Simulation summary

- zinc-blende aluminum arsenide, complex formed by a vacant aluminum site and a vacant arsenic site, charge 0, atom: As with 4 Al at 2.41 to 2.51 Å, 4.0 Å from the defect: r2SCAN ground-state q_Bader(As) -2.00 e, shift in the QTAIM atomic charge of As from its value in the defect-free crystal -0.01 e
- clean anatase TiO₂(101), As atom (bonded to 3 H, and to Ti of the surface) of intact adsorbed AsH3, coverage = 0.86/nm2: r2SCAN on r2SCAN+rVV10 geometries ground-state partial charge on As from Bader analysis 0.70 e, As Bader charge (core-hole state, incl. hole charge) 0.56 e, adsorbate Bader electron gain in the core-hole state (overstates charge transfer) 0.15
- CuAu-I ordered As₂GaIn (space group P-4m2, no. 115), complex formed by sulfur incorporated on the arsenic sublattice and a vacant arsenic site, (001) layers occupied alternately by In and Ga (in practice a mostly random solid solution), charge q = 0: r2SCAN net atomic charge from Bader analysis for one As atom 5.1 Å from the center of the defect -0.70 e, net atomic charge from Bader analysis for one As atom 5.3 Å from the center of the defect -0.69 e, net atomic charge from Bader analysis for one As atom 5.4 Å from the center of the defect -0.67 e, net atomic charge from Bader analysis for one As atom 5.7 Å from the center of the defect -0.68 e
- pristine InAs (110) facet, surface As atom (bonded to 3 In, and to Hf of the adsorbate; 0.2 Å below the adsorbate-free surface's top heavy atom) beside the adsorbed product of the step Hf(NMe2)4 → Hf(NMe2)3* + NMe2*, coverage = 0.64/nm2: r2SCAN on r2SCAN+rVV10 geometries (remark: the product may have lower forms) ground-state partial charge on As from Bader analysis -1.00 e, As Bader charge (core-hole state, incl. hole charge) -0.95 e